{"compound": "As3PS6", "space_group": "Pm, No. 6", "method": "r²SCAN+D3(BJ)", "formation energy per atom [eV per atom]": -0.15}
{"compound": "WTaSi2C4", "space_group": "P3m1, No. 156", "method": "MS-PBEl", "formation energy per atom [eV per atom]": 0.16}
{"compound": "CdNaCsSe2", "space_group": "I-4m2, No. 119", "method": "LDA", "formation energy per atom [eV per atom]": -0.97}
{"compound": "TiSc2N3", "space_group": "P-3m1, No. 164", "method": "PBEsol", "formation energy per atom [eV per atom]": -2.04}
{"compound": "AgScSe2", "space_group": "P2/m, No. 10", "method": "PBEsol", "formation energy per atom [eV per atom]": -1.06}
{"compound": "CsLaO2", "space_group": "P63/mmc", "method": "r2SCAN", "formation energy per atom [eV per atom]": -2.86}
{"compound": "SrGa2 (strontium digallide)", "space_group": "P6/mmm, No. 191", "method": "OFR2", "formation energy per atom [eV per atom]": -0.57}
{"compound": "Cu2CdBaO4", "space_group": "Cmmm, No. 65", "method": "PBEsol", "formation energy per atom [eV per atom]": -1.12}
{"compound": "Pt5Ag3", "space_group": "R-3m", "method": "LDA", "remark": "doubtful: it includes the strain energy of another functional's geometry", "formation energy per atom [eV per atom]": 0.00}
{"compound": "PdNb2S4Se2", "space_group": "C2/m", "method": "rVV10", "formation energy per atom [eV per atom]": -0.86}
{"compound": "PtMoO4", "space_group": "I41md, No. 109", "method": "r2SCAN", "formation energy per atom [eV per atom]": -1.29}
{"compound": "AlAuTe2", "space_group": "I-42d, No. 122", "method": "SOGGA", "formation energy per atom [eV per atom]": -0.17}
{"compound": "PtPd3Si2", "space_group": "I-42d, No. 122", "method": "r2SCAN", "formation energy per atom [eV per atom]": -0.68}
{"compound": "Al2AuZr2", "space_group": "P4/mbm, No. 127", "method": "r2SCAN", "formation energy per atom [eV per atom]": -0.65}
{"compound": "InZnAgTe2Se", "space_group": "P1, No. 1", "method": "PBEsol", "formation energy per atom [eV per atom]": -0.32}
{"compound": "Cu6Ga2N", "space_group": "Fm-3m", "method": "LDA", "formation energy per atom [eV per atom]": 0.10}
{"compound": "ZnPbSe2", "space_group": "Pmn21, No. 31", "method": "r2SCAN", "formation energy per atom [eV per atom]": -0.68}
{"compound": "K2SnH6", "space_group": "P-3m1", "method": "LDA", "formation energy per atom [eV per atom]": -0.12}
{"compound": "SnSr3Li4GeN6", "space_group": "Cm, No. 8", "method": "r2SCAN", "formation energy per atom [eV per atom]": -0.64}
{"compound": "Bi2ZnCaBa", "space_group": "Cmc21, No. 36", "method": "PBEsol", "formation energy per atom [eV per atom]": -0.74}
{"compound": "ordered Al0.5Ga0.5AsO4", "space_group": "I-4m2, No. 119", "method": "MACE-MPA-0 (machine-learned potential)", "formation energy per atom [eV per atom]": -1.65}
{"compound": "PtTeF2", "space_group": "P21/m, No. 11", "method": "rev-vdW-DF2", "formation energy per atom [eV per atom]": -1.05}
{"compound": "Al9NbTaTi", "space_group": "Fmm2, No. 42", "method": "GAM", "formation energy per atom [eV per atom]": -0.40}
{"compound": "ordered Ta1.5Nb0.5Ni", "space_group": "Fmm2, No. 42", "method": "MACE-MPA-0 (machine-learned potential)", "formation energy per atom [eV per atom]": -0.22}